Calculated properties

the reaction Ti(CH3CH(CH3)O)4* → Ti(CH3CH(CH3)O)3(CH3C(CH3)O)* + H* on Si-terminated C54-TiSi2(111) precovered with 7.7 Cl per nm² (1.82 nm² cell) was studied in harmonic transition-state theory on r²SCAN+rVV10//rev-vdW-DF2 (remark: the same calculation in rev-vdW-DF2 missed its lab check on clean surfaces' barriers; the surface itself rearranges; an adsorbed state may be short-lived; the layer rearranges into a higher form than its reference, and a lower one may exist; may include a further rebuilding of the surface; may be too fast, as any rise to the separated fragments isn't counted), where its 200 °C forward rate constant, log10(k/s⁻¹) equals -3.5, its 300 °C forward rate constant, log10(k/s⁻¹) equals -1.1 and its 400 °C forward rate constant, log10(k/s⁻¹) equals 0.6. Within harmonic transition-state theory on rev-vdW-DF2, the reaction CoCp(CO)2* → Co(cyclo[CCHCHCHCH])(CO)2* + H* on Si-terminated CoSi2(111) precovered with 2.7 N(CH3)2 per nm² (1.49 nm² cell) (remark: this method missed its lab check on clean surfaces' barriers; may be too fast, as any rise to the separated fragments isn't counted) is found to have a 200 °C forward rate constant, log10(k/s⁻¹) of 1.1, a 300 °C forward rate constant, log10(k/s⁻¹) of 3.1, a 400 °C forward rate constant, log10(k/s⁻¹) of 4.5 and a base-10 logarithm of the reaction probability per incident gas molecule at 300 °C, if not blocked by the layer of -5.0. Within harmonic transition-state theory on optB88-vdW//rev-vdW-DF2, the loss of one H atom from adsorbed H2O2 to the Mo(110) surface, leaving OOH* and H*, at a N(CH3)2 precoverage of 4.5 per nm² (1.12 nm² cell) (remark: the same calculation in rev-vdW-DF2 missed its lab check on clean surfaces' barriers; the path may rise further; only an estimate, as no saddle converged; further bonds break past the saddle) is found to have a 200 °C forward rate constant, log10(k/s⁻¹) of 11.5, a 300 °C forward rate constant, log10(k/s⁻¹) of 11.6, a 400 °C forward rate constant, log10(k/s⁻¹) of 11.7, a log10 of the reverse rate coefficient in s⁻¹ per surface site at 300 °C, for unit coverages of the reacting species of 9.7 and a base-10 logarithm of the reaction probability per incident gas molecule at 300 °C, if not blocked by the layer of -0.7. Within harmonic transition-state theory on rev-vdW-DF2, the reaction Ir(C2H4)2(acac)* → Ir(C2H4)(acac)* + C2H4* on Ir(111) precovered with 2.5 acac per nm² (1.61 nm² cell, acac: acetylacetonate) (remark: this method missed its lab check on clean surfaces' barriers; the barrier may be far too high, as the path may not begin at the reactant's lowest pose; may be too fast, as any rise to the separated fragments isn't counted) is found to have a 200 °C forward rate constant, log10(k/s⁻¹) of -6.9, a 300 °C forward rate constant, log10(k/s⁻¹) of -3.8, a 400 °C forward rate constant, log10(k/s⁻¹) of -1.7 and a base-10 logarithm of the reaction probability per incident gas molecule at 300 °C, if not blocked by the layer of -14.6. Within harmonic transition-state theory on rev-vdW-DF2, the reaction Al(CH3CH(CH2)CH3)2(acac)* → Al(CH3CH(CH2)CH3)(acac)* + CH3CH(CH2)CH3* on Al-terminated NiAl(100) (acac: acetylacetonate) (remark: this method missed its lab check on barriers) is found to have a 200 °C forward rate constant, log10(k/s⁻¹) of 8.0, a 300 °C forward rate constant, log10(k/s⁻¹) of 8.8, a 400 °C forward rate constant, log10(k/s⁻¹) of 9.4, a log10 of the reverse rate coefficient in s⁻¹ per surface site at 300 °C, for unit coverages of the reacting species of 2.0 and a log10 of the probability of reaction per surface impingement from the gas at 300 °C of 0.0. Al(CH3)Cl2(ads) → Al(CH3)Cl(ads) + Cl(ads) on Al-terminated D023-ZrAl3(110) was studied in harmonic transition-state theory on rev-vdW-DF2 (remark: this method missed its lab check on barriers), where its 200 °C forward rate constant, log10(k/s⁻¹) equals 11.5, its 300 °C forward rate constant, log10(k/s⁻¹) equals 11.7, its 400 °C forward rate constant, log10(k/s⁻¹) equals 11.9, its log10 of the reverse rate coefficient in s⁻¹ per surface site at 300 °C, for unit coverages of the reacting species equals 11.4 and its log10 of the probability of reaction per surface impingement from the gas at 300 °C equals 0.0. Within harmonic transition-state theory on optB88-vdW//rev-vdW-DF2, SiH2I2* → SiH2I* + I* over Si-terminated NbSi2(10-12) in the presence of 7.8 CH3O per nm² (1.53 nm² cell) (remark: the same calculation in rev-vdW-DF2 missed its lab check on clean surfaces' barriers; the surface itself rearranges; it may split as it lands; the saddle has no imaginary mode on a rigid slab; the layer rearranges into a higher form than its reference, and a lower one may exist) is found to have a 200 °C forward rate constant, log10(k/s⁻¹) of -19.9, a 300 °C forward rate constant, log10(k/s⁻¹) of -14.5 and a 400 °C forward rate constant, log10(k/s⁻¹) of -10.7. Within harmonic transition-state theory on rev-vdW-DF2, SiH3N(CH3)2* dissociation into SiH2N(CH3)2* and H* on Si-terminated TaSi2(10-12) with 17.7 preadsorbed Ta atoms per nm² (1.53 nm² cell) (remark: this method missed its lab check on clean surfaces' barriers; an adsorbed state may be short-lived; it may split as it lands; the layer has a lower arrangement that the search missed; may be too fast, as any rise to the separated fragments isn't counted) is found to have a 200 °C forward rate constant, log10(k/s⁻¹) of 11.9, a 300 °C forward rate constant, log10(k/s⁻¹) of 12.1 and a 400 °C forward rate constant, log10(k/s⁻¹) of 12.3.